Computed values

1. Ca2Zn7F18 in P-1: r²SCAN field gradient Vzz (Ca) 1.97 ×10²¹ V/m², field gradient's asymmetry (Ca) 0.39, quadrupole coupling size (Ca) 1.95 MHz, highest NQR line (Ca) 0.411 MHz
2. Mn4 Se8 Zn1 in F4̄3m: r²SCAN field gradient Vzz (Zn) 0.00 ×10²¹ V/m², field gradient Vzz (Mn) -0.16 ×10²¹ V/m², field gradient's asymmetry (Mn) 0.00, quadrupole coupling size (Mn) 1.25 MHz, highest NQR line (Mn) 0.375 MHz
3. Y2Rh5ZnGa2 in P4/mbm: r²SCAN field gradient Vzz (Y) -5.43 ×10²¹ V/m², field gradient's asymmetry (Y) 0.65, field gradient Vzz (Zn) 0.41 ×10²¹ V/m², field gradient's asymmetry (Zn) 0.00, quadrupole coupling size (Zn) 1.20 MHz, highest NQR line (Zn) 0.360 MHz
4. Au2 Pd1 Zn6 in C2/m: r²SCAN field gradient Vzz (Pd) -3.31 ×10²¹ V/m², field gradient's asymmetry (Pd) 0.06, quadrupole coupling size (Pd) 52.8 MHz, highest NQR line (Pd) 15.8 MHz
5. ScCr6GaGe5 in Pm: r²SCAN field gradient Vzz (Sc) 0.98 ×10²¹ V/m², field gradient's asymmetry (Sc) 0.15, quadrupole coupling size (Sc) 5.21 MHz, highest NQR line (Sc) 1.11 MHz, field gradient Vzz (Ga) -14.0 ×10²¹ V/m², field gradient's asymmetry (Ga) 0.22
6. Cu9 Y1 Zr2 in R3̄m: r²SCAN field gradient Vzz (Y) 4.69 ×10²¹ V/m², field gradient's asymmetry (Y) 0.00, field gradient Vzz (Zr) 3.25 ×10²¹ V/m², field gradient's asymmetry (Zr) 0.00, quadrupole coupling size (Zr) 13.8 MHz, highest NQR line (Zr) 4.15 MHz
7. B4 Ga1 Na3 O9 in P2₁/m: r²SCAN field gradient Vzz (Ga) 3.06 ×10²¹ V/m², field gradient's asymmetry (Ga) 0.83, quadrupole coupling size (Ga) 12.6 MHz, highest NQR line (Ga) 7.01 MHz
8. LiAgSnCl6 in P-31c: r²SCAN field gradient Vzz (Li) 0.00 ×10²¹ V/m², field gradient Vzz (Ag) -1.43 ×10²¹ V/m², field gradient's asymmetry (Ag) 0.00, field gradient Vzz (Sn) 0.45 ×10²¹ V/m², field gradient's asymmetry (Sn) 0.00, field gradient Vzz (Cl) 17.5 ×10²¹ V/m²
9. P1 S5 Y7 in C2/m: r²SCAN field gradient Vzz (P) 3.50 ×10²¹ V/m², field gradient's asymmetry (P) 0.57
10. Bi2 Cr1 O6 Zn1 in Cm: r2SCAN+U field gradient Vzz (Bi) -23.8 ×10²¹ V/m², field gradient's asymmetry (Bi) 0.55, quadrupole coupling size (Bi) 242 MHz, highest NQR line (Bi) 39.4 MHz, field gradient Vzz (Zn) 3.42 ×10²¹ V/m², field gradient's asymmetry (Zn) 0.72
11. Zr6CCl14 in Cmce: r²SCAN field gradient Vzz (C) -0.50 ×10²¹ V/m², field gradient's asymmetry (C) 0.12
12. KTl(BH4)2 in R-3m: r²SCAN field gradient Vzz (K) -0.134 ×10²¹ V/m², field gradient's asymmetry (K) 0.00, quadrupole coupling size (K) 0.195 MHz, highest NQR line (K) 0.098 MHz, field gradient Vzz (Tl) 2.03 ×10²¹ V/m², field gradient's asymmetry (Tl) 0.00
13. CaCrNiP2 in I-4m2: r²SCAN field gradient Vzz (Ca) -0.52 ×10²¹ V/m², field gradient's asymmetry (Ca) 0.00, quadrupole coupling size (Ca) 0.518 MHz, highest NQR line (Ca) 0.111 MHz, field gradient Vzz (Cr) 0.75 ×10²¹ V/m², field gradient's asymmetry (Cr) 0.00
14. Al1 Cr5 V4 in P4/mmm: r²SCAN field gradient Vzz (Al) -0.89 ×10²¹ V/m², field gradient's asymmetry (Al) 0.00, quadrupole coupling size (Al) 3.14 MHz, highest NQR line (Al) 0.942 MHz
15. Ag1 Cs3 Pb4 in Pmmn: r²SCAN field gradient Vzz (Ag) -15.8 ×10²¹ V/m², field gradient's asymmetry (Ag) 0.08
16. Ag2 Rh1 Y1 in P4/mmm: r²SCAN field gradient Vzz (Y) 1.37 ×10²¹ V/m², field gradient's asymmetry (Y) 0.00, field gradient Vzz (Rh) -9.27 ×10²¹ V/m², field gradient's asymmetry (Rh) 0.00, field gradient Vzz (Ag) -5.86 ×10²¹ V/m², field gradient's asymmetry (Ag) 0.64
17. Ba2ThTcO6 in Fm-3m: r²SCAN field gradient Vzz (O) 2.16 ×10²¹ V/m², field gradient's asymmetry (O) 0.07, quadrupole coupling size (O) 1.34 MHz, highest NQR line (O) 0.400 MHz
18. Cr2 Pd1 Se12 Ta4 in C2/m: r2SCAN+rVV10 field gradient Vzz (Cr) -0.94 ×10²¹ V/m², field gradient's asymmetry (Cr) 0.09, quadrupole coupling size (Cr) 3.41 MHz, highest NQR line (Cr) 1.71 MHz
19. Co2 Rh1 Sn3 in Cmmm: r²SCAN field gradient Vzz (Co) 2.17 ×10²¹ V/m², field gradient's asymmetry (Co) 0.95, quadrupole coupling size (Co) 22.1 MHz, highest NQR line (Co) 4.27 MHz, field gradient Vzz (Rh) -7.55 ×10²¹ V/m², field gradient's asymmetry (Rh) 0.60
20. NaAgSe in Pnma: r²SCAN field gradient Vzz (Se) 13.3 ×10²¹ V/m², field gradient's asymmetry (Se) 0.68
21. In3 Y5 in P6₃/mcm: r²SCAN field gradient Vzz (In) 15.5 ×10²¹ V/m², field gradient's asymmetry (In) 0.22, quadrupole coupling size (In) 289 MHz, highest NQR line (In) 48.0 MHz
22. In2 Se4 Sn1 in P4̄2m: r2SCAN+rVV10 field gradient Vzz (Se) -19.6 ×10²¹ V/m², field gradient's asymmetry (Se) 0.30
23. Ca6 Mn1 O8 in Fm3̄m: r2SCAN+U field gradient Vzz (Ca) 3.94 ×10²¹ V/m², field gradient's asymmetry (Ca) 0.55, quadrupole coupling size (Ca) 3.89 MHz, highest NQR line (Ca) 0.807 MHz, field gradient Vzz (Mn) 0.00 ×10²¹ V/m²
24. C₅H₈N₄O in P2₁/c: r2SCAN+rVV10 field gradient Vzz (O) -11.9 ×10²¹ V/m², field gradient's asymmetry (O) 0.94, quadrupole coupling size (O) 7.39 MHz, highest NQR line (O) 1.97 MHz
25. Cu1 O4 P1 in Cc: r2SCAN+rVV10 field gradient Vzz (Cu) -19.3 ×10²¹ V/m², field gradient's asymmetry (Cu) 0.11, quadrupole coupling size (Cu) 102 MHz, highest NQR line (Cu) 51.3 MHz, field gradient Vzz (P) 3.23 ×10²¹ V/m², field gradient's asymmetry (P) 0.43
26. O6 Rb1 Te2 Y1 in Pnma: r²SCAN field gradient Vzz (Rb) 4.04 ×10²¹ V/m², field gradient's asymmetry (Rb) 0.15, quadrupole coupling size (Rb) 13.1 MHz, highest NQR line (Rb) 6.55 MHz, field gradient Vzz (Y) 1.85 ×10²¹ V/m², field gradient's asymmetry (Y) 0.30
27. Ca2 Ga4 In1 Pt3 in P4̄m2: r²SCAN field gradient Vzz (Ca) 1.70 ×10²¹ V/m², field gradient's asymmetry (Ca) 0.14, quadrupole coupling size (Ca) 1.68 MHz, highest NQR line (Ca) 0.359 MHz, field gradient Vzz (In) -2.86 ×10²¹ V/m², field gradient's asymmetry (In) 0.00
28. Al16 Fe3 Hf4 in P4/mmm: r²SCAN field gradient Vzz (Hf) 7.27 ×10²¹ V/m², field gradient's asymmetry (Hf) 0.20, quadrupole coupling size (Hf) 593 MHz, highest NQR line (Hf) 126 MHz
29. La3 O1 P1 Sb1 in P2₁/m: r2SCAN+rVV10 field gradient Vzz (Sb) 6.50 ×10²¹ V/m², field gradient's asymmetry (Sb) 0.06, quadrupole coupling size (Sb) 85.4 MHz, highest NQR line (Sb) 25.6 MHz, field gradient Vzz (P) 0.82 ×10²¹ V/m², field gradient's asymmetry (P) 0.80
30. C₄H₄N₄O in P2₁/c: r2SCAN+rVV10 field gradient Vzz (O) -22.0 ×10²¹ V/m², field gradient's asymmetry (O) 0.42, quadrupole coupling size (O) 13.6 MHz, highest NQR line (O) 3.96 MHz
31. Cl4 Co1 Fe1 in P4̄2c: r2SCAN+U+rVV10 field gradient Vzz (Cl) -9.46 ×10²¹ V/m², field gradient's asymmetry (Cl) 0.89, quadrupole coupling size (Cl) 18.7 MHz, highest NQR line (Cl) 10.5 MHz
32. Fe1 Pd6 Y1 in P4/mmm: r²SCAN field gradient Vzz (Y) -0.07 ×10²¹ V/m², field gradient's asymmetry (Y) 0.00, field gradient Vzz (Fe) -1.13 ×10²¹ V/m², field gradient's asymmetry (Fe) 0.00